DFT results

- non-crystalline Sb40Te28Se32: r2SCAN+rVV10 (remark: a learned potential made the glass) mean Born charge of Sb 3.53 e, mean Born charge of Se -2.44 e, mean Born charge of Te -2.11 e
- non-crystalline Ge31Se33S36: r2SCAN+rVV10 (remark: a learned potential made the glass) density 3.321 g/cm^3, Young's modulus (Y) 14.566 GPa, mean coordination 2.620, average bond length 2.298 Å, formation energy per atom (E_form) -0.231 eV atom⁻¹